SevenNet-0 (machine-learned potential) predicts that Hf2PbBaO6 (P4/mmm, No. 123) has a modulus of rigidity (Hill average) of 87.03 GPa, a Young's modulus (Voigt–Reuss–Hill average) of 222.1 GPa, a single-crystal elastic constant C11 of 306.0 GPa, a single-crystal elastic constant C12 of 97.03 GPa, a single-crystal elastic constant C13 of 92.37 GPa and a single-crystal elastic constant C33 of 309.3 GPa.